DFT results

- Mo3VTa2 in P4/mmm, tetragonal: LAK density of electronic states g(E) within roughly 0.2 eV on either side of the Fermi level 0.835 states/eV per atom
- Al3CuNiPt in Amm2, orthorhombic: HSE06 hybrid DFT density of electronic states g(E) within roughly 0.2 eV on either side of the Fermi level 0.218 states/eV per atom
- AgTiB in Cmcm, orthorhombic, +2.4% biaxial strain in the (100) plane: r2SCAN meta-GGA density of electronic states g(E) within roughly 0.2 eV on either side of the Fermi level 0.444 states/eV per atom, energy relative to the unstrained structure 10.43 meV per atom, mean in-plane stress (negative in compression) 5.255 GPa
- GaAl2N2As in Cm: DFT (PBEsol) density of electronic states g(E) within roughly 0.2 eV on either side of the Fermi level 0.106 states/eV per atom